r2SCAN meta-GGA predicts that MgNiAl3 [Pnma] has a C44 of 35.5 GPa, a C55 of 29.3 GPa and a C66 of 64.5 GPa.